Simulation summary

formula, space group, functional, high-frequency dielectric constant ε∞, phonon contribution to the static permittivity, optical index n, birefringence Δn, below-gap reflectance, αel [Å³ per formula unit]
V₃O₄F₂, Pmn2₁, PBEsol+U, 11.5, 10.6, 3.39, 1.000, 0.297, 17.5